Ta6C2N in P312, neutral vacancy on the C sublattice (site 2 of 2), 27-atom simulation cell, with respect to the elemental phases
functional: r2SCAN meta-GGA
formation enthalpy: 2.46 eV

Ca3PI3 in Pm-3m, neutral vacancy on the P sublattice, 28-atom simulation cell, with respect to the elemental phases
functional: MACE-MPA-0 (machine-learned potential)
formation enthalpy: 2.44 eV

HgCdSSe in R3m, neutral Hg antisite on the Cd site, 28-atom simulation cell, with respect to the elemental phases
functional: DFT (PBEsol)
formation enthalpy: 0.84 eV

GeSi2O6 in C2, neutral vacancy on the O sublattice (site 2 of 3), 36-atom simulation cell, with respect to the elemental phases
functional: DFT (PBE)
formation enthalpy: 3.99 eV

W4SeS7, neutral vacancy on the S sublattice (site 2 of 3) in a sheet, 36-atom simulation cell, with respect to the elemental phases
functional: DFT (PBEsol)
formation enthalpy: 3.08 eV

Zr3HfO8 in I-42m, neutral vacancy on the Zr sublattice (site 1 of 2), 24-atom simulation cell, with respect to the elemental phases
functional: DFT-LDA
remark: doubtful: it includes the strain energy of another functional's geometry
formation enthalpy: 17.57 eV

Ca4PSbO in I4mm, neutral vacancy on the O sublattice, 35-atom simulation cell, with respect to the elemental phases
functional: LAK
remark: doubtful: it includes the strain energy of another functional's geometry
formation enthalpy: 7.02 eV

α-PbO2-type GeO2 in Pbcn, neutral H interstitial, Ge-rich environment, 24 atoms per supercell
functional: PBE+D3
remark: doubtful: it includes the strain energy of another functional's geometry
formation enthalpy: 1.35 eV

Nb2Hf2C2PN in I4/mmm, neutral vacancy on the P sublattice, 32-atom simulation cell, with respect to the elemental phases
functional: DFT (PBEsol)
formation enthalpy: -0.43 eV

MoWB in P3m1, neutral interstitial B, 27-atom simulation cell, with respect to the elemental phases
functional: PET-OMAD-S (machine-learned potential)
formation enthalpy: -0.28 eV

AgLiO in P-42m, neutral vacancy on the O sublattice (next to 2 Ag and 2 Li), 24-atom simulation cell, with respect to the elemental phases
functional: DFT (PBEsol)
remark: doubtful: it includes the strain energy of another functional's geometry
formation enthalpy: 2.79 eV

FeVTe4 in P-6m2, neutral Fe vacancy, 24-atom cell, from the pure elements
functional: rev-vdW-DF2
formation enthalpy: 0.79 eV

BiKS2 in R-3m, neutral vacancy on the Bi sublattice, 28-atom simulation cell, with respect to the elemental phases
functional: PET-OMat-S (machine-learned potential)
formation enthalpy: 4.49 eV

Bi2LiKO6 in R3, neutral Li antisite on the Bi site (site 2 of 2), 30-atom simulation cell, with respect to the elemental phases
functional: DFT (PBEsol)
remark: doubtful
formation enthalpy: 0.85 eV

WSSe, neutral S vacancy in a sheet, 36-atom cell, from the pure elements
functional: rSCAN
remark: doubtful: it includes the strain energy of another functional's geometry
formation enthalpy: 3.13 eV

1T-TiSe2 in P-3m1, neutral Li interstitial, Ti-rich chemical potentials, 27 atoms per supercell, biaxial ε_∥ = -3.6% in (0001)
functional: DFT (PBEsol)
remark: doubtful: it includes the strain energy of another functional's geometry
formation enthalpy: -1.49 eV